DFT results

dissociation of gaseous Cr(PF₃)₂ into Cr(PF₃) and PF₃; ωB97M-V//ωB97X-D3(BJ) (remark: not checked against measurements); bond dissociation energy (BDE) at 0 K 0.31 eV
vanadium- and nitrogen-doped tetragonal Hf₀.₅Zr₀.₅O₂ (space group P42/nmc) with V on 6.25% of the cation sites and N on 3.12% of the anion sites, relaxed lattice parameters and positions (zero stress), one Hf₁₅Zr₁₅V₂O₆₂N₂ SQS, no configurational averaging; GGA-PBEsol (remark: not checked against measurements; the tetragonal cell is distorted, and is tetragonal only on average; the cell is held, and may deform if free); tr(ε∞)/3 5.60
initially bare monoclinic ZrO2(-111), after replacing 6.8 O per nm² by 2 Cl each, 1.33 nm² cell; HSE06//r²SCAN+rVV10 (remark: a rebuilt layer, which a real surface needn't reach); shift of the vacuum level from the unmodified surface, relative to the potential deep in the slab 1.60 eV
F_O defect in a-In-Ga-O (In/Ga = 3/1), O site with In nearest neighbors at 2.15, 2.16, 2.17 and 2.21 Å before doping, EC − EF = 0, energies referred to ½F₂ and ½O₂; HSE (remark: a learned potential made the glass; not checked against measurements; one site in one model; in a larger cell the conduction band may take its electrons); charged-state formation energy (q = -1) 0.87 eV
the gas-phase dissociative ionization e⁻ + FeF2(CO)4 → FeF2(CO)3⁺ + CO + 2 e⁻; r²SCAN-D4//ωB97X-D3(BJ) (remark: not checked against measurements; a ground state's spin is unsure); Eth (thermochemical, 0 K) 9.81 eV
non-crystalline InGaZnO₄, O atom (bonded to 1 In, 1 Ga and 1 Zn; to 1 In, 1 Ga and 2 Zn without the defect; 2.05 Å from the defect) at an O vacancy (charge 0; the missing O was bonded to 2 In, 1 Ga and 1 Zn; nearest metals In at 1.9 Å, Zn at 2.0 Å, Ga at 2.0 Å, In at 2.1 Å and Zn at 3.3 Å); LAK on r²SCAN geometries (remark: such values missed their lab check; a learned potential made the glass); ¹⁷O NMR quadrupolar coupling parameter C_Q 4.72 MHz
rutile-type TiO₂ with 1 substitutional Bi on the Ti sublattice and 1 interstitial H per 8-formula-unit cell, most stable arrangement identified, P1 cell fully relaxed at 0 GPa; r²SCAN+rVV10 (remark: not checked against measurements); effective coordination number (ECN) of bismuth 6; largest Bi displacement magnitude u_max from ideal positions 0.06 Å; largest O displacement magnitude u_max from ideal positions 0.38 Å; average length of the bonds to hydrogen 0.978 Å; shortest nearest-neighbour bond length at H sites 0.978 Å; effective coordination number (ECN) of hydrogen 1
reaction Mo(Cp)* + O* → Mo(cyclo[CCHCHCHCH])* + OH* on Mo(321); rev-vdW-DF2 (remark: this method puts whole depositions too far uphill); reaction energy with each species adsorbed separately 0.26 eV
amorphous indium-gallium oxide (1:1 In:Ga), O atom (bonded to 4 In; 3.28 Å from the defect) at an O vacancy (charge 0; the missing O was bonded to 3 In; nearest metals In at 1.8 Å, In at 2.0 Å, In at 2.0 Å, Ga at 3.2 Å and In at 3.6 Å); HSE06 on r²SCAN geometries (remark: such values missed their lab check; a learned potential made the glass); ¹⁷O NMR quadrupolar coupling parameter C_Q 1.79 MHz
single rhodium solute atom on a substitutional site 4.4 Å below the (111) surface of iridium; r²SCAN+rVV10 on rescaled rev-vdW-DF2 geometries (remark: the same calculation in rev-vdW-DF2 missed its lab check on pure metals); substitutional formation energy E_form (Rh supplied by solid rhodium, Ir removed to solid iridium) -0.09 eV
reaction Ta(CH3)3Cl2(g) + 5 Al(CH3)3(g) → Al3Ta(s) + 3/2 Al(CH3)2Cl(g) + 1/2 AlCl(g) + 15 CH3(g); CCSD(T) with measured sublimation enthalpies and rev-vdW-DF2's formation energy of the solid; reaction enthalpy at 298 K 23.26 eV
ClF3 adsorbed on bare cubic TaN(100), distorted, coverage 0.65 per nm², reacted: split into Cl (on Ta) and 3 × F (on Ta), 3 Cl-F bonds opened; r²SCAN+rVV10 (remark: this method missed its lab check; the thin slab distorts; the surface is metastable, as it has a lower form); adsorption energy of the reacted state relative to the gas-phase molecule (negative if exothermic) -15.83 eV